LC-ωPBE-D3(BJ)/SMD//B3LYP-D4 predicts that the aqueous cleavage of the B-O bond of [B(OH)F2-OSiH3]⁻ (a cluster model of borosilicate glass) by HF with H3O⁺ (3 further explicit waters, etchant at 1 mol/L, its parts already together, dissociative path) (remark: this method missed its lab check) has a Gibbs energy of the reactant complex relative to the separated reactants (25 °C) of -9.0 kJ/mol and a Gibbs energy of the product complex relative to the separated reactants (25 °C) of -20.4 kJ/mol.
RPBE//rev-vdW-DF2 predicts that AlClI$_{2}$ on η2-CuAl(001) with mixed Al/Cu termination (cell axes ordered b < c < a) (remark: the same calculation in rev-vdW-DF2 missed its lab check) has an adsorption energy (negative if bound) of -1.45 eV and a formation energy (against Al(s), HCl(g), HI(g) and H2(g)) of -4.19 eV.
B3LYP-D4/C-PCM gives the first transition state in the aqueous cleavage of the Si-O bond of Si(CH3)F2-OSiH3 (a cluster model of a low-k organosilicate) by F⁻ (3 further explicit waters, etchant at 1 mol/L, associative path; at this point: Si-F forms) a Si-O distance (bond to the leaving group) of 1.625 Å, a magnitude of the imaginary frequency of 127 cm-1, a Si-F distance (forming bond) of 2.358 Å and an angle between the forming bond and the bond to the leaving group of 81 degrees.
r2SCAN-D4//ωB97X-D3(BJ) gives the gas-phase dissociation ScH(iPr)2 → ScH(iPr) + iPr (remark: not checked against measurements) a bond dissociation energy at 0 K of 2.55 eV.
ωB97M-V//ωB97X-D3(BJ) gives the gas-phase dissociative ionization e⁻ + MnCp(CO)2(N2) → MnCp(CO)2⁺ + N2 + 2 e⁻ (remark: a ground state's spin is unsure) a thermochemical threshold energy at 0 K of 7.33 eV.
r2SCAN with half a core hole gives an O atom (neighbours Zn at 1.97 Å (which has 4 O), Zn at 2.01 Å (4 O), In at 2.11 Å (5 O), In at 2.22 Å (5 O)) in amorphous In-Zn oxide (In:Zn = 1:5) (defect-free, quenched sample 3, 1 eV broadening, energy scale calibrated to ZnO's measured peak) (remark: not checked against measurements; a learned potential made the glass) a peak cross-section of the O K-edge absorption (1st of 3 peaks) of 0.88 Mb, a peak cross-section of the O K-edge absorption (2nd of 3 peaks) of 1.02 Mb and a peak cross-section of the O K-edge absorption (3rd of 3 peaks) of 0.56 Mb.
PBEsol (partly with r2SCAN force constants) + T-matrix and Boltzmann transport predicts that substitutional Au on the Zn site in OZn (charge +1, Au relaxed off the site, no free-carrier scattering, 1e20 defects/cm³, averaged over directions) (remark: the same calculation in r2SCAN missed its lab check on dopants that give free carriers; sensitive to a small gap between the defect's levels) has a lattice thermal conductivity at 300 K (with only the defect's mass change) of 29.5 W/(m K).
rev-vdW-DF2//r2SCAN+rVV10 gives the reaction HBr(g) → HBr(surface, split or whole) on TiO$_{2}$-terminated tetragonal SrTiO$_{3}$(001), initially clean, with 5.0 HBr nm⁻² adsorbed (1.21 nm² cell) (remark: not checked against measurements; a rebuilt layer, which a real surface needn't reach) a mean reaction energy (from zero up to this coverage) of -1.56 eV and a mean reaction energy (from 2.5 per nm² up to this coverage) of -1.43 eV.
ωB97M-V/SMD//B3LYP-D4 gives the aqueous reaction HF + C6H10O3Si2 (SMILES O[Si](O)(O[SiH3])c1ccccc1) → SiH3(OH) + C6H7FO2Si (SMILES O[Si](O)(F)c1ccccc1) (undissociated molecules at 1 mol/L in pure water, no explicit solvent) (remark: checked against only a few measurements; the continuum hydrates HF too weakly) a Gibbs energy of reaction at 25 °C of -29.3 kJ/mol and an electronic energy of reaction of -24.1 kJ/mol.
DD-r2SCAN + one-dimensional multiphonon theory with HSE06 coupling predicts that vanadium (V, which isn't a vacancy) on Zr's site in monoclinic ZrO2 (P21/c) (net spin 1 μB at charge 0 and 2 μB at charge -1) (remark: the carrier changes its orbital on the way; from an extrapolated curve; such values missed their lab check badly, and real capture can be far faster) has a direct multiphonon capture cross-section at 300 K (electron capture at charge 0) of 4.4e-21 cm².
ωB97X-D3(BJ) gives gaseous GeH3(hmds)⁻ (doublet, anion of: (bis(trimethylsilyl)amino)germane) (remark: the ion is at best metastable) a largest H-Ge-N angle of 159 degrees.
DFT-r2SCAN predicts that GaP (F-43m) with Ge on 3.12% of the P sites (7.7×10²⁰ cm⁻³) (periodic array of neutral dopants, at the undoped r2SCAN lattice, no spin-orbit coupling) (remark: not checked against measurements) has a shift of the valence band edge on doping (aligned at the host's cores) of 0.195 eV, a spectral weight kept by the valence band edge of 86 %, a share of the valence band edge on Ge of 9.2 %, a shift of the conduction band edge on doping (aligned at the host's cores) of 0.047 eV, a spectral weight kept by the conduction band edge of 99 % and a share of the conduction band edge on Ge of 0.6 %.
r2SCAN ΔSCF on r2SCAN+rVV10 geometries gives a C atom (in a molecule with no bond to the surface; bonded to 3 H and N; one of 4 alike) of intact adsorbed SiMe2(NMe2)2 on NH$_{2}$/NH-terminated a-Si$_{3}$N$_{4}$ (4.3 NH$_{2}$ nm⁻², 4.3 NH nm⁻²) (coverage 0.86 per nm²) (remark: not checked against measurements; one small patch, and a learned potential made the glass; the surface is metastable, as it has a lower form) a core-level C 1s binding-energy shift (relative to C bonded to 3 H and N in gaseous SiMe2(NMe2)2) of -1.01 eV, an initial-state part of the C 1s shift (relative to C bonded to 3 H and N in gaseous SiMe2(NMe2)2) of 0.09 eV and a final-state (screening) part of the C 1s shift (relative to C bonded to 3 H and N in gaseous SiMe2(NMe2)2) of -1.10 eV.
DD-RSH-CAM gives interstitial Mn in zinc-blende BP (F-43m) (remark: a lower state may be missing; less sure for a partly filled d or f shell; this method missed its lab check) a transition level above valence band (+2/+1) of 0.69 eV, a transition level below conduction band (+2/+1) of 1.26 eV, a transition level above valence band (+1/0) of 1.34 eV and a transition level below conduction band (+1/0) of 0.61 eV.
r2SCAN on r2SCAN+rVV10 geometries predicts that an N atom (bonded to 2 C and Si, and to Al of the surface) of intact adsorbed SiMe3(NMe2) on AlN(0001) with 3/4 ML of F (1 ML = one per top-layer Al atom) (coverage 1.00 per nm²) (remark: the slab has an unscreened polarization field; a bond of the surface opens) has a Bader charge of N (ground state) of -1.56 e, a Bader charge of N (with the core hole, counting its charge) of -1.35 e and an adsorbate's gain of Bader electrons with the core hole (which overstates the charge transfer) of 0.16.
DFT-r2SCAN gives a Zn atom (bonded to 3 O; to 4 O without the defect; 3.60 Å from the defect) at an O vacancy (charge +2; the missing O was bonded to 1 Ga and 3 Zn; nearest metals Zn at 2.0 Å, Zn at 2.4 Å, Zn at 2.6 Å, Ga at 2.6 Å and Zn at 3.0 Å) in amorphous gallium-zinc oxide (1:5 Ga:Zn) (remark: not checked against measurements; a learned potential made the glass; without the cell's charged background, about 0.2 eV higher per unit of positive charge; with the core hole its sign may differ) an initial-state Zn 1s binding-energy shift (relative to its element's mean in the defect-free film) of 0.41 eV and an initial-state Zn 1s binding-energy shift (relative to the same atom without the defect) of 0.31 eV.